Calculated properties

compound	space group	method	ΔHf [eV atom⁻¹]
PtIrNb6	Pm-3, #200	r²SCAN	-0.47
Ir2CsP2	I4/mmm, #139	GGA-PBEsol	-0.67
RuSrKO4	P4/nmm, #129	r2SCAN+rVV10	-2.00
CrNaTe	P4/nmm, #129	r2SCAN+rVV10	-0.56
monoclinic yttrium oxyhydroxide	-	GGA-PBE	-2.65
germanium (Ge)	I4/mmm, #139	r²SCAN	0.10
GdGa3	Pm-3m	r²SCAN	-0.52
Er2CoPa4O14	C2/m	r2SCAN+U	-3.81
Gd4N2Se3	C2/m	GGA-PBE	-1.81
CoCuKO3	C2/c, #15	r²SCAN	-1.17
MgAg2O3	I-4m2, #119	r²SCAN	-1.02
CoVO4	Cmcm	r2SCAN+U+rVV10	-1.79
PdAu2Ga6	P-3m1	r²SCAN	-0.30
Co3Sb4O6F6	I-43m	GGA-PBE	-1.49
Mn2InSbO6	R3	r2SCAN+U	-1.91
Ta3As2Te2	R-3m	r2SCAN+rVV10	-0.53
zavaritskite (bismuth oxyfluoride)	-	r²SCAN	-1.92
Ti3Ni3BeP2	P-62m	r²SCAN	-0.95
PdNa2O2	Immm, #71	r2SCAN+rVV10	-1.25
iron(III) sulfide (Fe2S3)	R-3c, #167	r²SCAN	-0.47
rubidium indium diselenide (RbInSe2)	I4/mcm, #140	HSEsol	-1.04
FeRb3O3	C2/m, #12	r²SCAN	-1.57
Pb3BaBr4F4	P4mm, #99	r2SCAN+rVV10	-2.27
Ir4FeMn5	I4_1md, #109	r²SCAN	-0.35
Mn2BiSrO6	I4mm, #107	r²SCAN	-2.15
ZnCo2Y2	Immm, #71	r²SCAN	-0.18
Mn5CuNa4O10	P-1, #2	r²SCAN	-1.92
strontium digermanide (SrGe2)	Cmmm, #65	r²SCAN	-0.49
CrVB	Cmcm, #63	GGA-PBE	-0.54
PaKOF4	P-1, #2	r²SCAN	-3.78
SrBa2Br6	P-3, #147	r2SCAN+rVV10	-2.51
Be4SiN4	Pm	GGA-PBE	-1.07